Calculated properties

rev-vdW-DF2//r2SCAN+rVV10 run on F-bearing a-Al2O3 in a rearranged geometry after 1:2 exchange of O for F at 0.9 O sites/nm², reaction O(surface) + F2(g) → 2 F(surface) + 1/2 O2(g), 1.11 nm² cell (remark: not checked against measurements; one patch of a glass that a learned potential made) finished: coverage-averaged reaction energy, 0 → this coverage = -4.36 eV
scalar-relativistic ωB97M-V run on K + Bi system (two neutral atoms in free space), lowest electronic state found, spin-unrestricted (remark: unlike r2SCAN's) finished: net number of unpaired spins at a separation of 0.9 Å = 0.00
rev-vdW-DF2 run on CH3 on the Si-terminated (111) surface of CoSi2 (remark: this method missed its lab check on binding energies) finished: harmonic Gibbs free energy of adsorption at 10 Pa and 200 °C = -1.10 eV, harmonic Gibbs free energy of adsorption at 10 Pa and 300 °C = -0.86 eV, harmonic Gibbs free energy of adsorption at 10 Pa and 400 °C = -0.62 eV
r2SCAN on HSE06 geometries run on InGaZnO4 (P2/m), vacancy of In next to a vacancy of O, Ga and Zn ordered in rows, charge 0, spin 1/2, on the In site with 6 O at a mean 2.19 Å and the O site with 3 In and 1 Zn at a mean 2.12 Å, about Cs symmetry, nucleus: In with 6 O at 2.09 to 2.26 Å, 2.22 Å from the atom with the most spin, mean of 2 alike (remark: the isotropic part lacks core polarization) finished: isotropic hyperfine coupling constant a_iso for ¹¹⁵In = -81.7 MHz, axial hyperfine parameter b for indium-115 (with A∥ = a + 2b) = -2.44 MHz
GGA-PBEsol run on Ge at the Σ3 (111)[1-10] symmetric tilt grain boundary of bcc Mo, one solute atom per 0.69 nm² (remark: only its sign in r2SCAN was checked against measurements) finished: ΔW_sep per solute atom (Rice-Wang), solute at the most stable site of either fracture surface, negative for embrittlement = -0.94 eV
RPBE run on Ni diffusion in bulk fcc Cu (remark: the same calculation in r2SCAN missed its lab check) finished: Q = E_f + E_m (E_f = 0 if no defect must form) = 1.98 eV
r2SCAN meta-GGA run on Ga2O3 (amorphous), Ga atom (bonded to 5 O; 3.98 Å from the defect) at interstitial H (charge -1; as a hydroxyl; nearest metals Ga at 2.4 Å, Ga at 2.4 Å, Ga at 2.8 Å, Ga at 3.2 Å and Ga at 3.4 Å) (remark: such values missed their lab check; a learned potential made the glass; metals trap two of the electrons, and in HSE06 such forms are almost never as stable as charge +1; includes a lasting rearrangement of the glass) finished: C_Q (e²qQ/h) of ⁷¹Ga = 22.2 MHz, η_Q = 0.16
LAK on r2SCAN geometries run on amorphous mixed oxide of indium, gallium and zinc in the atomic proportions 4:1:1, In atom (bonded to 5 O; to 6 O without the defect; 2.83 Å from the defect) at an O vacancy (charge 0; the missing O was bonded to 3 In and 1 Ga; nearest metals Ga at 1.5 Å, In at 1.8 Å, In at 2.3 Å, In at 2.8 Å and In at 3.8 Å) (remark: such values missed their lab check, which had only other elements; a learned potential made the glass) finished: QCC C_Q for In-115 = 152 MHz
r2SCAN on HSE06 geometries run on diamond cubic Si, complex of a Cr interstitial and substitutional Al, charge 0, spin 5/2, about C3v symmetry, nucleus: Si with 4 Si at 2.35 to 2.36 Å, 4.5 Å from the atom with the most spin, mean of 6 alike finished: spin density integrated over the atom's Voronoi cell = 0.010 electrons
r2SCAN-D4//ωB97X-D3(BJ) run on gas-phase dissociative ionization e⁻ + ScMe2(OH) → ScMe(OH) + CH3⁺ + 2 e⁻ (remark: not checked against measurements) finished: 0 K thermochemical limit for the reaction = 12.85 eV
HSE06-D3(BJ)//r2SCAN+rVV10 with a ωB97M-V cluster correction run on OH-functionalized amorphous SiO2 at 4.1 OH/nm², etch step (*O)2Si(OH)2 + HF(g) → (*O)SiF(OH)2 + *OH (HF breaking the Si-O back bond; once the site has reacted with 1 H2O), at the Si that starts bonded to O at 1.61, O at 1.63, O at 1.63 and O at 1.63 Å, whose 1.63 Å bond breaks, 1.45 nm² cell (remark: r2SCAN+rVV10 missed its lab check on barriers; one patch of a glass that a learned potential made; one site of one small amorphous model; the surface is metastable, as it has a lower form) finished: barrier height ΔE‡ above the adsorbed pre-reaction complex = 1.35 eV, saddle-point energy relative to the separated-reactant asymptote = 0.79 eV, reverse activation energy = 1.14 eV
ωB97M(2)//PBE0-D3(BJ) run on the gas-phase reaction CH3CH(CH3)NCH2 → CH3CHCH3 + CH2N (remark: not checked against measurements) finished: molar reaction enthalpy at 298 K = 313.9 kJ mol⁻¹
r2SCAN meta-GGA run on amorphous mixed oxide of indium, gallium and zinc in the atomic proportions 1:2:1, In atom (with a share of the trapped electrons; neighbours O at 2.06, 2.07, 2.26 and 2.32 Å; nearest metal In at 2.92 Å; 5.35 Å from the defect) at interstitial H (charge -1; as a hydroxyl; nearest metals In at 2.5 Å, In at 2.6 Å, In at 2.6 Å, Ga at 2.9 Å and In at 3.0 Å) (remark: not checked against measurements; a learned potential made the glass; it may ionize in a larger cell; metals trap two of the electrons, and in HSE06 such forms are almost never as stable as charge +1; includes a lasting rearrangement of the glass; without the cell's charged background, about 0.2 eV higher per unit of positive charge; with the core hole its sign may differ) finished: initial-state chemical shift of the In 1s binding energy from its mean in the defect-free film = 0.38 eV, initial-state chemical shift of the In 1s XPS binding energy from the same atom's defect-free value = 0.17 eV
HSE06 (relaxed in HSE06) run on O-site vacancy in amorphous quaternary In–Ga–Zn–O, In:Ga:Zn = 3:2:1, 174-atom sample no. 7, Fermi level at the conduction band minimum, against ½O2 (remark: a learned potential made the glass; not checked against measurements) finished: formation energy of the energetically most favourable site, charge +2 = 2.30 eV, formation energy of the energetically most favourable site, charge 0 = 2.41 eV
HSE06-D3(BJ)//r2SCAN+rVV10 run on β-Si3N4(0001) with 6.0 NH2 and 6.0 NH per nm², reaction N-H* + AlMe2(OiPr) → N-AlMe(OiPr)* + CH4 (first ligand exchange), 1.50 nm² cell (remark: not checked against measurements) finished: ΔE_ads before reaction (negative if bound) = -1.89 eV, overall reaction energy, from separated reactants to separated products = -1.51 eV, reaction energy for the lowest-energy site found, between separated reactants and separated products = -2.37 eV, energy change from separated reactants to products still adsorbed on the surface = -1.71 eV, product desorption energy = 0.19 eV
HISS run on F on O's site in amorphous In-Ga oxide (In:Ga = 1:2), at an O site originally bonded to Ga at 1.88 Å, Ga at 1.94 Å, Ga at 2.03 Å, Ga at 2.07 Å (remark: a learned potential made the glass; not checked against measurements; one site in one model) finished: ΔE for filling V_O with ½F2 (q = 0 → +1, E_F = E_CBM, negative if favorable) = -4.07 eV, ΔE for filling V_O with ½F2 (q = +2 → +1, E_F = E_CBM, negative if favorable) = -4.88 eV